HfNSc (P-6m2, hexagonal); rMS-RPBEl; density of states within about 0.2 eV of the Fermi energy 0.376 states/eV per atom